Al2As3GaInSb (#8) was studied in HSE06, where its mass density equals 4.713 g/cm³, its average nearest-neighbour interatomic distance equals 2.506 Å, its lattice parameter a equals 13.85 Å, its b equals 4.180 Å, its c-axis lattice parameter equals 7.226 Å and its ∠(a, c) of the conventional cell equals 99.82 deg.

Ga<sub>4</sub>AlSb<sub>5</sub> (I-4m2) was studied in r2SCAN, where its mass density equals 5.243 g/cm³, its average nearest-neighbour interatomic distance equals 2.659 Å, its lattice parameter a equals 4.349 Å, its c-axis lattice parameter equals 30.63 Å and its average nearest-neighbor distance at the 4-coordinate Sb site equals 2.660 Å.

InGaAl3Sb5 (No. 160) was studied in r2SCAN, where its mass density equals 4.769 g/cm³, its average nearest-neighbour interatomic distance equals 2.682 Å, its lattice parameter a equals 4.413 Å, its c-axis lattice parameter equals 54.15 Å and its average nearest-neighbor distance at the 4-coordinate Sb site equals 2.705 Å.

Y<sub>2</sub>LaGaN (P4/mmm) was studied in r2SCAN, where its mass density equals 5.789 g/cm³, its average nearest-neighbour interatomic distance equals 2.614 Å, its lattice parameter a equals 4.785 Å, its c-axis lattice parameter equals 5.016 Å and its average nearest-neighbor distance at the 2-coordinate La site equals 2.508 Å.

Within PBEsol, CSi<sub>7</sub> (R3m) is found to have a mass density of 2.473 g/cm³, an average nearest-neighbour interatomic distance of 2.179 Å, a lattice parameter a of 3.653 Å, a c-axis lattice parameter of 36.36 Å and an average nearest-neighbor distance at the 4-coordinate C site of 2.110 Å.

Within rev-vdW-DF2, AlNH2 (Cm) is found to have a mass density of 1.788 g/cm³, an average nearest-neighbour interatomic distance of 1.327 Å, a lattice parameter a of 5.457 Å, a b of 3.150 Å, a c-axis lattice parameter of 4.997 Å and a ∠(a, c) of the conventional cell of 111.6 deg.

Within PBEsol, CuAgO2 (Pmna) is found to have a mass density of 6.857 g/cm³, an average nearest-neighbour interatomic distance of 1.963 Å, a lattice parameter a of 5.183 Å and an average nearest-neighbor distance at the 4-coordinate Cu site of 1.897 Å.

CsBaSb (P4/nmm) was studied in r2SCAN, where its mass density equals 3.975 g/cm³, its average nearest-neighbour interatomic distance equals 3.696 Å, its lattice parameter a equals 6.104 Å, its c-axis lattice parameter equals 8.789 Å and its average nearest-neighbor distance at the 4-coordinate Sb site equals 3.537 Å.

Within r2SCAN, FrCsAgScCl6 (F-43m) is found to have a mass density of 4.137 g/cm³, an average nearest-neighbour interatomic distance of 2.768 Å, a lattice parameter a of 10.50 Å and an average nearest-neighbor distance at the 6-coordinate Sc site of 2.500 Å.

As measured, AgCu (amorphous) has a density of 9.75 g/cm³ (metallic glass). AgCu (R-3m) was studied in r2SCAN, where its mass density equals 9.791 g/cm³, its average nearest-neighbour interatomic distance equals 2.712 Å, its lattice parameter a equals 2.768 Å, its c-axis lattice parameter equals 13.15 Å and its average nearest-neighbor distance at the 12-coordinate Ag site equals 2.740 Å.

In the lab, unstrained PbTe (Fm-3m) shows a density of 8.16 g/cm³ (given as specific gravity). rock salt lead monotelluride (Fm-3m) (+2.25% [110] uniaxial strain) was studied in r2SCAN, where its mass density equals 7.900 g/cm³, its average nearest-neighbour interatomic distance equals 3.265 Å, its minimum distance from Te to its nearest neighbors equals 3.265 Å, its distance from tellurium to the furthest atom in its first coordination sphere equals 3.284 Å and its average lateral strain equals -0.676 %.

Within r2SCAN, Cs<sub>2</sub>Rb<sub>2</sub>MgCd<sub>3</sub>P<sub>4</sub> (Fmm2) is found to have a mass density of 4.438 g/cm³, an average nearest-neighbour interatomic distance of 2.965 Å, a lattice parameter a of 9.047 Å, a b of 9.047 Å, a c-axis lattice parameter of 16.86 Å and an average distance between Mg and its 4 nearest neighbours of 2.672 Å.

Within r2SCAN, TiRhIrIn (F-43m) is found to have a mass density of 12.07 g/cm³, an average nearest-neighbour interatomic distance of 2.734 Å, a lattice parameter a of 6.315 Å and an average nearest-neighbor distance at the 8-coordinate Rh site of 2.734 Å.

Na2BaSrP2 (P-4m2) was studied in HSE06, where its mass density equals 2.994 g/cm³, its average nearest-neighbour interatomic distance equals 3.093 Å, its lattice parameter a equals 5.073 Å, its c-axis lattice parameter equals 7.174 Å and its average nearest-neighbor distance at the 8-coordinate P site equals 3.107 Å.

B4AsP3 (P63mc) was studied in r2SCAN, where its mass density equals 3.615 g/cm³, its average nearest-neighbour interatomic distance equals 1.971 Å, its lattice parameter a equals 6.463 Å, its c-axis lattice parameter equals 5.361 Å, its average distance between P and its 4 nearest neighbours equals 1.969 Å and its average distance between As and its 4 nearest neighbours equals 2.054 Å.

RuPtAl<sub>2</sub> (Pmmm) was studied in r2SCAN, where its mass density equals 10.62 g/cm³, its average nearest-neighbour interatomic distance equals 2.585 Å, its lattice parameter a equals 3.037 Å, its b equals 3.055 Å, its c-axis lattice parameter equals 5.898 Å and its average nearest-neighbor distance at the 12-coordinate Ru site equals 2.703 Å.

Within HSE06, Cs<sub>2</sub>BaSrCl<sub>6</sub> (P4/m) is found to have a mass density of 3.045 g/cm³, an average nearest-neighbour interatomic distance of 3.047 Å, a lattice parameter a of 8.037 Å, a c-axis lattice parameter of 5.939 Å, an average distance between Sr and its 6 nearest neighbours of 2.905 Å and an average distance between Ba and its 6 nearest neighbours of 3.015 Å.

Cu<sub>3</sub>AsSeS<sub>3</sub> (R3m) was studied in r2SCAN, where its mass density equals 4.824 g/cm³, its average nearest-neighbour interatomic distance equals 2.287 Å, its lattice parameter a equals 7.511 Å, its c-axis lattice parameter equals 9.316 Å, its average distance between S and its 4 nearest neighbours equals 2.281 Å and its average distance between Se and its 4 nearest neighbours equals 2.403 Å.

Within r2SCAN+rVV10, W3TeSe8 (R-3m) is found to have a mass density of 7.836 g/cm³, an average nearest-neighbour interatomic distance of 2.572 Å, a lattice parameter a of 7.196 Å, a c-axis lattice parameter of 18.58 Å, an average distance between Te and its 6 nearest neighbours of 2.665 Å and an average distance between W and its 6 nearest neighbours of 2.569 Å.

Within r2SCAN, K2Tl2Se3S (Fmm2) is found to have a mass density of 5.441 g/cm³, an average nearest-neighbour interatomic distance of 2.843 Å, a lattice parameter a of 7.083 Å, a b of 11.37 Å, a c-axis lattice parameter of 11.46 Å and an average distance between Se and its 2 nearest neighbours of 2.694 Å.

Experimentally, BaS2 (YbS2 type, C2/c) has a density of 3.84 g/cm³ (single crystal, X-ray density, X-ray diffraction). BaS<sub>2</sub> (barium disulfide) (I4/mmm) was studied in PBEsol, where its mass density equals 4.090 g/cm³, its average nearest-neighbour interatomic distance equals 2.465 Å, its lattice parameter a equals 4.255 Å and its average distance from the S site to its first coordination shell equals 2.104 Å.

Ti<sub>5</sub>TaAl<sub>2</sub>C<sub>4</sub> (P3m1) was studied in r2SCAN, where its mass density equals 5.672 g/cm³, its average nearest-neighbour interatomic distance equals 2.238 Å, its lattice parameter a equals 3.079 Å, its c-axis lattice parameter equals 18.63 Å and its average nearest-neighbor distance at the 3-coordinate Ta site equals 2.138 Å.

Within r2SCAN, AgZnGe (F-43m) is found to have a mass density of 7.247 g/cm³, an average nearest-neighbour interatomic distance of 2.635 Å, a lattice parameter a of 6.086 Å and an average nearest-neighbor distance at the 8-coordinate Ag site of 2.635 Å.

AcAgOS (P4/nmm) was studied in HSE06, where its mass density equals 7.924 g/cm³, its average nearest-neighbour interatomic distance equals 2.567 Å, its lattice parameter a equals 4.176 Å, its c-axis lattice parameter equals 9.203 Å and its average nearest-neighbor distance at the 4-coordinate S site equals 2.680 Å.

Within r2SCAN, Rb<sub>4</sub>Na<sub>2</sub>PAs (P-6m2) is found to have a mass density of 2.936 g/cm³, an average nearest-neighbour interatomic distance of 3.344 Å, a lattice parameter a of 5.364 Å, a c-axis lattice parameter of 11.21 Å and an average nearest-neighbor distance at the 11-coordinate Rb site of 3.634 Å.

Within r2SCAN, Ta<sub>5</sub>NbIr<sub>2</sub>Ni<sub>4</sub> (I4/mmm) is found to have a mass density of 15.21 g/cm³, an average nearest-neighbour interatomic distance of 2.709 Å, a lattice parameter a of 3.972 Å, a c-axis lattice parameter of 22.38 Å, an average distance between Nb and its 12 nearest neighbours of 2.733 Å and an average distance between Ta and its 12 nearest neighbours of 2.756 Å.

Within PBEsol, Ag<sub>2</sub>AlBTe<sub>3</sub>Se (P1) is found to have a mass density of 5.894 g/cm³, an average nearest-neighbour interatomic distance of 2.339 Å, a lattice parameter a of 5.984 Å, a b of 6.082 Å, a c-axis lattice parameter of 6.936 Å and a mean nearest-neighbour distance of Se of 2.070 Å.

MgCdO<sub>2</sub> (I-42d) was studied in r2SCAN, where its mass density equals 5.061 g/cm³, its average nearest-neighbour interatomic distance equals 2.028 Å, its lattice parameter a equals 4.856 Å, its c-axis lattice parameter equals 9.390 Å and its shortest Cd–X distance (X any atom) equals 2.202 Å.

Within r2SCAN, Ba<sub>2</sub>Ir<sub>2</sub>RhAuB<sub>4</sub> (C222) is found to have a mass density of 9.358 g/cm³, an average nearest-neighbour interatomic distance of 2.349 Å, a lattice parameter a of 5.487 Å, a b of 11.82 Å, a c-axis lattice parameter of 5.485 Å and an average nearest-neighbor distance at the 4-coordinate Au site of 2.258 Å.

Within r2SCAN, MgCd5Zn4Sn2 (I4/mmm) is found to have a mass density of 7.422 g/cm³, an average nearest-neighbour interatomic distance of 2.921 Å, a lattice parameter a of 4.328 Å, a c-axis lattice parameter of 25.93 Å, an average distance between Mg and its 8 nearest neighbours of 2.914 Å and an average distance between Cd and its 8 nearest neighbours of 2.969 Å.

Measurements on SF6 (phase not stated) at ambient pressure find a density of 2.51 g/cm³ (solid). Within HSE06+D3, body-centered cubic sulfur(VI) fluoride (pressure: 2 GPa) is found to have a mass density of 2.821 g/cm³, an average nearest-neighbour interatomic distance of 1.559 Å, a minimum distance from S to its nearest neighbors of 1.559 Å and a distance from sulfur to the furthest atom in its first coordination sphere of 1.559 Å.

In<sub>2</sub>PbI<sub>5</sub>Cl (P1) was studied in PBEsol, where its mass density equals 5.276 g/cm³, its average nearest-neighbour interatomic distance equals 2.879 Å, its lattice parameter a equals 7.638 Å, its b equals 7.766 Å, its c-axis lattice parameter equals 7.819 Å and its mean nearest-neighbour distance of I equals 2.924 Å.